Computed values

1. ordered Mg$_{0.5}$Hg$_{0.5}$Te (space group Amm2, no. 38): PBEsol K$_0$ 20 GPa
2. Hg5Se2Te3 (space group R3m): PBEsol K$_0$ 45 GPa
3. CsNaZrF$_6$ (space group P312, no. 149): r2SCAN K$_0$ 21 GPa
4. HfPdAgZn (space group F-43m, no. 216): PBEsol K$_0$ 149 GPa
5. Sn2ReS2Se4 (space group P3m1, no. 156): r²SCAN+rVV10 K$_0$ 31 GPa
6. LiTaRuSi (space group F-43m, no. 216): PBEsol K$_0$ 202 GPa
7. ordered Hg$_{0.25}$Zn$_{0.75}$S$_{0.5}$Se$_{0.5}$ (space group Pm, no. 6): LDA K$_0$ 73 GPa
8. ZnSiN$_2$ (zinc silicon nitride) (space group R3m, no. 160): PBEsol K$_0$ 185 GPa
9. Cs$_2$PtS$_2$ (space group Immm, no. 71): MACE-MPA-0+D3(BJ) (machine-learned potential) K$_0$ 35 GPa
10. BeCdSi$_2$As$_4$ (space group I-4, no. 82): PET-OMAD-S (machine-learned potential) K$_0$ 71 GPa
11. CsNa$_2$BN$_2$ (space group I4/mmm, no. 139): PBEsol+D3(BJ) K$_0$ 52 GPa
12. Sc2HfC2 (space group Immm): HSE06 K$_0$ 143 GPa
13. Co$_6$ZnGaSn$_4$ (space group P6/mmm, no. 191): PBEsol K$_0$ 142 GPa
14. MoPt$_3$Al$_2$ (space group P4/mmm, no. 123): BEEF-vdW K$_0$ 204 GPa
15. TiNiCuIn (space group F-43m, no. 216): HSEsol K$_0$ 159 GPa
16. NbAu (space group P4/mmm): PET-OMat-S (machine-learned potential) K$_0$ 174 GPa
17. AgHg$_2$GaSe$_2$S$_2$ (space group Cm, no. 8): PET-MAD-S 1.6 (machine-learned potential) K$_0$ 41 GPa
18. ordered FrNaTe$_{0.5}$Se$_{0.5}$ (space group Imma, no. 74): PBEsol K$_0$ 17 GPa
19. CaLu2Au3 (space group P4/mmm): PBEsol K$_0$ 82 GPa
20. ordered Ti$_3$Mo$_{0.5}$W$_{0.5}$Co$_2$ (space group I4/mmm, no. 139): EAM (force field) K$_0$ 147 GPa
21. Na2SiSO6 (space group R3): PBEsol K$_0$ 114 GPa
22. Ba2HFCl2 (space group P-4m2): PET-MAD-S 1.6+D3(BJ) (machine-learned potential) K$_0$ 42 GPa
23. Na$_3$SH (space group Pm-3m, no. 221): LDA K$_0$ 36 GPa
24. Ag$_2$HgPbS$_2$Se$_2$ (space group Fmm2, no. 42): PBEsol K$_0$ 55 GPa
25. Y$_2$AgGa (space group Amm2, no. 38): PBEsol K$_0$ 69 GPa
26. Sn4GeSi3 (space group Pmm2): PET-OMat-S (machine-learned potential) K$_0$ 50 GPa
27. TaPtCu$_4$ (space group F-43m, no. 216): PBEsol K$_0$ 223 GPa
28. In$_3$Sn (space group Pm-3m, no. 221): PBEsol K$_0$ 46 GPa
29. Au3Sn6Bi2Sb (space group C2/m): PET-OMat-S (machine-learned potential) K$_0$ 56 GPa
30. Ca$_2$OS (space group R-3m, no. 166): PBEsol K$_0$ 80 GPa
31. Nb$_2$GaSb$_3$ (space group P-4m2, no. 115): HISS K$_0$ 136 GPa
32. PbCaF$_4$ (space group I4$_1$/amd, no. 141): PET-MAD-S 1.6 (machine-learned potential) K$_0$ 77 GPa